DFT results

According to DFT (PBEsol), GeC in No. 8 has a distance from germanium to the closest atom in its first coordination shell of 1.933 Å and a maximum first-shell Ge–neighbour separation r$_{max}$ of 2.554 Å.

At the BLYP level, Cr2O3 in R-3c shows a magnetic moment of 0.00 μB/atom.

At the PET-OMAD-S (machine-learned potential) level, In$_3$Sc$_4$N$_7$ in No. 160 (remark: without LO-TO splitting) shows a highest optical phonon frequency at Γ of 631 1/cm.

At the DFT (r2SCAN) level, CuSiSb$_2$ in No. 123 (remark: doubtful: it includes the strain energy of another functional's geometry) shows a ΔE$_f$ of 0.58 eV atom⁻¹.

At the DFT (PBE) level, Ir$_2$CuP$_2$I$_2$ in No. 216 shows a mean atomic volume of 22.8 Å^3/atom.

According to PET-MAD-S 1.6 (machine-learned potential), WTaGe$_2$Si$_2$ in No. 12 has a lowest optical-branch frequency at the BZ center (negative for an imaginary mode) of 136.4 1/cm.

At the r²SCAN+rVV10 level, Ti$_2$V$_2$Si$_3$Pd in No. 47 (remark: doubtful: it includes the strain energy of another functional's geometry) shows a ΔE$_f$ of -0.50 eV atom⁻¹.

According to DFT (r2SCAN), AlGa$_5$P$_6$ in No. 21 has a maximum first-shell Ga–neighbour separation r$_{max}$ of 2.364 Å.